{"compound": "methylated a-SiO2 (SiOCH model) with 2.8 Si-CH3 and 1.4 OH per nm²", "system": "reaction O-[C3H9Si]* + RuCp2 → O-Ru(C5H5)* + [C3H9Si]C5H5 (RuCp2 = bis(cyclopentadienyl)ruthenium) at a full inhibitor layer of (dimethylamino)trimethylsilane (bound by SiMe3(NMe2) + H* → SiC3H9* + C2H7N; 0.7 per nm²), lateral cell area 1.45 nm², under 10 Pa of gas", "method": "transition-state theory on optB88-vdW//r²SCAN+rVV10", "remark": "not checked against measurements; a higher saddle may lie on the way; from a constrained structure, not a true saddle; one patch of a glass that a learned potential made; the slab may have a lower form; with estimated vibrations", "decadic logarithm of the rate coefficient in s⁻¹ for reaction out of the adsorbed state at 250 °C": -20.7}
{"compound": "a-HfO2 slab with 6.7 surface OH per nm²", "system": "reaction HfI4 → HfI3* + I*, lateral cell area 1.19 nm², under 10 Pa of gas", "method": "transition-state theory on ωB97M-V//r²SCAN+rVV10", "remark": "r2SCAN+rVV10 missed its lab check on sticking probabilities; one patch of a glass that a learned potential made", "decadic logarithm of the rate coefficient in s⁻¹ for reaction out of the adsorbed state at 250 °C": 4.9}